Simulation summary

formula  system  method  remark  log10 of the rate constant in s⁻¹ from the start of the path at 400 °C  log10 of the rate constant in s⁻¹ from the start of the path at 600 °C  log10 of the rate constant in s⁻¹ from the start of the path at 800 °C  log10 of the rate constant in s⁻¹ from the start of the path at 1000 °C
otherwise clean Si(001)-2×1  reaction OH* → O* + H* (decomposition of an adsorbed fragment; the group's H moves to a surface Si atom that is two bonds from its site, and its O atom bonds to a surface Si atom that is bonded to its site) at the two atoms of one dimer (Si-OH and Si-H), 2.36 nm² cell  transition-state theory on RPBE//r2SCAN+rVV10  r2SCAN+rVV10 missed its lab check on barriers; a spin crossing wasn't calculated; its electronic state is in doubt  1.6  4.1  5.7  6.8